Formula, Symmetry, Case, Functional, Remark, Result
Au4CuGa, "Cmmm, no. 65", -, r²SCAN+rVV10, -, DOS within ~0.2 eV of E_F 0.283 states/eV per atom
LaRh2P2, "P3_221, no. 154", "neutral La-on-Rh antisite defect (site 2 of 2), 30-atom host supercell, chemical potentials taken from the elemental phases", r²SCAN+SOC, doubtful: it includes the strain energy of another functional's geometry, E_form 2.93 eV
ordered Cs0.6Rb0.4I, "C2/m, no. 12", -, DFT-PBEsol, -, lowest ω_opt(Γ) (< 0 if imaginary) 26.29 cm-1
Ta4NbAu, Amm2, -, MS-PBEl, doubtful: it includes the strain energy of another functional's geometry, ΔE_mix vs. Cmmm Nb5Au and Cmmm Ta5Au -7.635 meV per atom
YVO4, I41/amd, "C substituting for O, 1 in 24", r²SCAN+rVV10, -, M_tot per cell 2 Bohr magnetons; maximum atom-resolved spin moment 0.908 Bohr magnetons
MgLa2Au3Ga4, "P-4m2, no. 115", "neutral La vacancy, supercell size: 30 atoms", DFT-HSE06, -, DOS within ~0.4 eV of E_F 0.424 states/eV per atom
Na3LaCl6, "R-3, no. 148", -, WC, -, calculated minimum direct band gap 4.665 eV
Ba2Sr2Cu, "P4/mmm, no. 123", -, v2-sregTM, -, DOS within ~0.4 eV of E_F 1.173 states/eV per atom
silicon(IV) oxide, "Pnnm, no. 58", "N substituting for O (site 1 of 3), 6.25% N doping", DFT-HSE06, -, lattice parameter along the a axis 5.063 Å; unit-cell parameter b 8.934 Å; lattice parameter c 8.664 Å; ⟨d⟩ from the doped site to its 2 NNs 1.708 Å; per-atom volume change ΔV/V_0 0.968 %
TaIrSi (110), "Pnma, no. 62", 6.5 Å thick film, DFT-HSE06, -, WF 4.53 eV
Au3InSbBi (001), "P2_1/m, no. 11", 8.8 Å thick film, HLE17, -, WF 5.19 eV
BaAuNiSn2, -, "(100)-cut slab, thickness ≈ 9 Å, indices referred to the ordered cell", DFT-HSE06, -, calculated energy gap 0.00 eV
WV2O6, "P4_2/mnm, no. 136", "Pd substituting for vanadium, 1-in-8 replacement", vdW-DF-cx, doubtful: it includes the strain energy of another functional's geometry, ΔE_sub 4.79 eV
ZrTiSe2S2, "P2/m, no. 10", -, r²SCAN+D3(BJ), -, enthalpy of formation -1.56 eV per atom
Hf3Se4Te2, "C2/m, no. 12", "neutral Se self-interstitial, supercell size: 27 atoms", HISS, -, calculated largest gap near E_F 1.018 eV; calculated gap between the highest occupied and lowest unoccupied levels 1.018 eV
Ba2Cu6P3, "P-62m, no. 189", "Ca substituting for Ba, 1-in-6 replacement", DFT-HSE06, -, ΔE_sub 0.71 eV